Simulation summary

Cd3ZnTeSSe2 (Cm) by Stillinger-Weber (force field) → volume 27.1 Å³ per atom
thorium arsenide (ThAs) (Fm$\bar{3}$m) by r2SCAN → a-axis lattice constant 6.013 Å, density ρ 9.380 g cm⁻³, average nearest-neighbor distance ⟨d$_{NN}$⟩ 3.006 Å, average distance from Th to its 6 nearest neighbors 3.006 Å; vs measured: a = 5.972 Å (NaCl type)